First-principles data

1. Ag₂ZnAl₃ [P6₃/mmc, No. 194]: r2SCAN number of 4d electrons per silver atom in filled states 9.8, Ag 4d-band center vs. E_F (occupied states) -5.79 eV, number of 3d electrons per zinc atom in filled states 9.9, Zn 3d-band center vs. E_F (occupied states) -7.98 eV, number of 3p electrons per aluminum atom in filled states 2.5, Al 3p-band center vs. E_F (occupied states) -4.20 eV
2. NbMo2Te6 [C2/m]: r²SCAN+rVV10 number of 4d electrons per niobium atom in filled states 4.2, Nb 4d-band center vs. E_F (occupied states) -2.99 eV, number of 4d electrons per molybdenum atom in filled states 5.4, Mo 4d-band center vs. E_F (occupied states) -2.60 eV, number of 5s electrons per tellurium atom in filled states 1.8, Te 5s-band center vs. E_F (occupied states) -11.65 eV
3. Ba₃Au₄Sb₂ [C2/m, No. 12]: r²SCAN+rVV10 number of 5p electrons per antimony atom in filled states 4.4, Sb 5p-band center vs. E_F (occupied states) -2.23 eV
4. Fr₂Ga₂As₂O₇ [Imm2, No. 44]: r2SCAN number of 4p electrons per arsenic atom in filled states 1.8, DOS-weighted average of E − E_VBM over occupied As 4p states -3.51 eV, number of 2p electrons per oxygen atom in filled states 5.0, DOS-weighted average of E − E_VBM over occupied O 2p states -2.59 eV
5. Cu₂Fe₃Sb(PO₄)₆ [P1, No. 1]: r²SCAN+U number of 3d electrons per copper atom in filled states 9.2, DOS-weighted average of E − E_VBM over occupied Cu 3d states -3.72 eV, number of 3d electrons per iron atom in filled states 5.6, DOS-weighted average of E − E_VBM over occupied Fe 3d states -5.68 eV, number of 5s electrons per antimony atom in filled states 0.7, DOS-weighted average of E − E_VBM over occupied Sb 5s states -10.51 eV
6. VMnIrAl [F4̄3m, No. 216]: r2SCAN number of 3p electrons per aluminum atom in filled states 2.5, Al 3p-band center vs. E_F (occupied states) -4.03 eV
7. Ti2TaNb [P4/mmm]: r2SCAN number of 3d electrons per titanium atom in filled states 2.9, Ti 3d-band center vs. E_F (occupied states) -1.28 eV, number of 5d electrons per tantalum atom in filled states 4.1, Ta 5d-band center vs. E_F (occupied states) -1.61 eV, number of 4d electrons per niobium atom in filled states 4.5, Nb 4d-band center vs. E_F (occupied states) -1.57 eV
8. TlAg₂CeBr₆ [R3, No. 146]: r²SCAN+U number of 6s electrons per thallium atom in filled states 2.0, DOS-weighted average of E − E_VBM over occupied Tl 6s states -3.94 eV, number of 6p electrons per thallium atom in filled states 0.8, number of 4d electrons per silver atom in filled states 9.9, DOS-weighted average of E − E_VBM over occupied Ag 4d states -2.30 eV, number of 5d electrons per cerium atom in filled states 1.6
9. SrBe₂MnF₈ [C2/m, No. 12]: r²SCAN+U number of 3d electrons per manganese atom in filled states 5.1, DOS-weighted average of E − E_VBM over occupied Mn 3d states -1.65 eV, number of 2p electrons per fluorine atom in filled states 5.7, DOS-weighted average of E − E_VBM over occupied F 2p states -4.38 eV
10. Zr₂FeCoIr₂Al₂ [P4̄m2, No. 115]: r2SCAN number of 5d electrons per iridium atom in filled states 8.0, Ir 5d-band center vs. E_F (occupied states) -3.52 eV, number of 3p electrons per aluminum atom in filled states 2.4, Al 3p-band center vs. E_F (occupied states) -3.67 eV
11. Hf2Fe9Al8 [R-3m]: r2SCAN number of 5d electrons per hafnium atom in filled states 3.2, Hf 5d-band center vs. E_F (occupied states) -2.49 eV, number of 3d electrons per iron atom in filled states 6.8, Fe 3d-band center vs. E_F (occupied states) -2.49 eV, number of 3p electrons per aluminum atom in filled states 2.4, Al 3p-band center vs. E_F (occupied states) -3.58 eV
12. half-Heusler MgPdSb [F-43m]: r2SCAN number of 4d electrons per palladium atom in filled states 9.5, Pd 4d-band center vs. E_F (occupied states) -3.43 eV, number of 5s electrons per antimony atom in filled states 1.7, Sb 5s-band center vs. E_F (occupied states) -9.58 eV, number of 5p electrons per antimony atom in filled states 4.0, Sb 5p-band center vs. E_F (occupied states) -3.06 eV
13. C₂H₃CuN₄ [P2₁/c, No. 14]: r²SCAN+rVV10 number of 3d electrons per copper atom in filled states 9.7, DOS-weighted average of E − E_VBM over occupied Cu 3d states -1.01 eV, number of 2p electrons per carbon atom in filled states 2.0, DOS-weighted average of E − E_VBM over occupied C 2p states -6.64 eV, number of 2p electrons per nitrogen atom in filled states 3.6, DOS-weighted average of E − E_VBM over occupied N 2p states -5.99 eV
14. Pd₅Pt₂Ga₃ [C2/m, No. 12]: r2SCAN number of 4d electrons per palladium atom in filled states 9.3, Pd 4d-band center vs. E_F (occupied states) -3.03 eV, number of 5d electrons per platinum atom in filled states 9.0, Pt 5d-band center vs. E_F (occupied states) -3.22 eV, number of 4s electrons per gallium atom in filled states 1.2, Ga 4s-band center vs. E_F (occupied states) -7.12 eV
15. NaIrH₂Cl₈ [C2/m, No. 12]: r²SCAN+rVV10 number of 5d electrons per iridium atom in filled states 6.8, DOS-weighted average of E − E_VBM over occupied Ir 5d states -3.82 eV, number of 1s electrons per hydrogen atom in filled states 0.4, DOS-weighted average of E − E_VBM over occupied H 1s states -5.64 eV, number of 3p electrons per chlorine atom in filled states 5.3, DOS-weighted average of E − E_VBM over occupied Cl 3p states -2.29 eV
16. CaY2GaO [P4/mmm]: r2SCAN number of 2p electrons per oxygen atom in filled states 5.0, O 2p-band center vs. E_F (occupied states) -6.50 eV
17. GdAu₂(SO₄)₄ [C2/m, No. 12]: r2SCAN number of 3p electrons per sulfur atom in filled states 1.2, DOS-weighted average of E − E_VBM over occupied S 3p states -7.83 eV, number of 2p electrons per oxygen atom in filled states 4.8, DOS-weighted average of E − E_VBM over occupied O 2p states -4.66 eV
18. RbCdCl3 [Pnma]: r²SCAN+rVV10 number of 4p electrons per rubidium atom in filled states 6.0, DOS-weighted average of E − E_VBM over occupied Rb 4p states -8.27 eV, number of 4d electrons per cadmium atom in filled states 10, DOS-weighted average of E − E_VBM over occupied Cd 4d states -6.36 eV, number of 3p electrons per chlorine atom in filled states 5.7, DOS-weighted average of E − E_VBM over occupied Cl 3p states -1.11 eV
19. Zr₂TiNi₃PdAs₄ [Pm, No. 6]: r2SCAN number of 4d electrons per zirconium atom in filled states 3.1, Zr 4d-band center vs. E_F (occupied states) -3.11 eV, number of 3d electrons per titanium atom in filled states 2.9, Ti 3d-band center vs. E_F (occupied states) -2.34 eV, number of 3d electrons per nickel atom in filled states 8.9, Ni 3d-band center vs. E_F (occupied states) -2.27 eV
20. MnGa₂AlS₆ [C2/c, No. 15]: r2SCAN number of 3p electrons per sulfur atom in filled states 4.7, DOS-weighted average of E − E_VBM over occupied S 3p states -3.05 eV
21. cubic SrTcO₃: r2SCAN number of 4d electrons per technetium atom in filled states 4.8, DOS-weighted average of E − E_VBM over occupied Tc 4d states -4.07 eV, number of 2p electrons per oxygen atom in filled states 5.1, DOS-weighted average of E − E_VBM over occupied O 2p states -4.43 eV
22. LiSbP₂O₇ [P2₁, No. 4]: r2SCAN number of 5s electrons per antimony atom in filled states 1.7, DOS-weighted average of E − E_VBM over occupied Sb 5s states -5.68 eV, number of 5p electrons per antimony atom in filled states 1.3, DOS-weighted average of E − E_VBM over occupied Sb 5p states -4.79 eV, number of 3p electrons per phosphorus atom in filled states 1.1, DOS-weighted average of E − E_VBM over occupied P 3p states -5.97 eV
23. LaPdAgSn₂ [I4̄m2, No. 119]: r2SCAN number of 5d electrons per lanthanum atom in filled states 2.1, La 5d-band center vs. E_F (occupied states) -1.97 eV, number of 4f electrons per lanthanum atom in filled states 0.1, La 4f-band center vs. E_F (occupied states) -1.52 eV, number of 4d electrons per palladium atom in filled states 9.4, Pd 4d-band center vs. E_F (occupied states) -2.96 eV
24. LaMg2Ge2 [I4/mmm]: r2SCAN number of 4p electrons per germanium atom in filled states 3.6, Ge 4p-band center vs. E_F (occupied states) -2.59 eV